First-principles data

Q: What does RPBE//rev-vdW-DF2 give for Al(CH<sub>3</sub>)<sub>3</sub> adsorbed on Ru(0001) with an Al precoverage of 13.8 nm⁻² (1.02 nm² cell) (remark: the same calculation in rev-vdW-DF2 missed its lab check on clean surfaces; an adsorbed state may be short-lived)?
A: The ΔE<sub>ads</sub> (negative for stable adsorption) is 0.18 eV.

Task: estimate the transition-state theory on ωB97M-V//r2SCAN+rVV10 result for the reaction O-[C3H9Si]* + SiH2I2 → O-SiH2I* + [C3H9Si]I at a full inhibitor layer of (dimethylamino)trimethylsilane (bound by SiMe3(NMe2) + H* → SiC3H9* + C2H7N; 0.7 per nm²) on methylated amorphous SiO<sub>2</sub> with 2.8 Si-CH<sub>3</sub>/nm² and 1.4 OH/nm² (model of SiOCH) (1.45 nm² cell, gas at 10 Pa) (remark: not checked against measurements; one patch of a glass that a learned potential made; the slab may have a lower form; with estimated vibrations).
Answer: common logarithm of the forward reaction rate coefficient (per second, from the adsorbed state) at 400 °C -5.4

Q: What does B3LYP-D4/C-PCM with no outer waters give for [Ta(NH<sub>2</sub>O)(OH)<sub>4</sub>(H<sub>2</sub>O)] (solvent: water) (distorted pentagonal bipyramidal, singlet, ligand bound by 1 O on N and 1 amine N; ligand, in any protonation state: hydroxylamine)?
A: The bond length from Ta to the ligand's O on N is 2.052 Å, the distance from the Ta center to the coordinated amine nitrogen is 2.210 Å, the shortest bond distance r(Ta–OH) is 1.957 Å, the maximum Ta–OH bond distance is 2.001 Å and the d(Ta–OH2) is 2.329 Å.

Q: What does ωB97M(2)//PBE0-D3(BJ) give for the gas-phase reaction Ga(thd)3 → Ga(thd)2 + thd (thd: 2,2,6,6-tetramethyl-3,5-heptanedionato) (remark: not checked against measurements)?
A: The bond dissociation energy at 298 K (as an enthalpy) is 445.4 kJ mol⁻¹.

Q: What does PBEsol give for amorphous Ti54C36N10 (melt-quenched) (remark: some light atoms bonded to each other; a learned potential made the glass)?
A: The typical N–N nearest-neighbor distance is 3.01 Å, the typical interatomic distance from nitrogen to the closest carbon is 2.77 Å, the typical interatomic distance from nitrogen to the closest titanium is 1.97 Å, the typical C–C nearest-neighbor distance is 2.76 Å, the typical interatomic distance from carbon to the closest titanium is 2.06 Å and the typical Ti–Ti nearest-neighbor distance is 2.73 Å.

Q: What does ωB97M-V//ωB97X-D3(BJ) give for the reaction CFBr<sub>2</sub>(g) + e⁻ → CBr<sub>2</sub>⁺(g) + F⁻(g) + e⁻ (remark: not checked against measurements)?
A: The minimum energy thermochemically required for the reaction at 0 K is 9.71 eV.

Q: What does LAK on r2SCAN geometries give for an O atom (bonded to 2 Ga and 1 Zn; 3.34 Å from the defect) at an O vacancy holding two H (charge +2; as one H on metal and a hydroxyl; the missing O was bonded to 1 Ga and 2 Zn; nearest metals Ga at 2.1 Å, Zn at 2.2 Å, Zn at 2.5 Å, Zn at 3.3 Å and Ga at 3.9 Å) in a-InGaZnO<sub>4</sub> at a low density of 5.53 g/cm³ (remark: such values missed their lab check; a learned potential made the glass)?
A: The ¹⁷O quadrupole coupling C_Q (eQV_zz/h) is 4.13 MHz.

Task: estimate the PBEsol ΔSCF on r2SCAN+rVV10 geometries result for a C atom (bonded to 3 H and C) of intact adsorbed EtOH on bare Ge(100) in the p(2×2) buckled-dimer reconstruction (coverage 0.78 per nm²).
Answer: binding energy E<sub>b</sub> of the carbon 1s level with respect to the vacuum level of the surface without adsorbates (calibrated to one measured line) 290.42 eV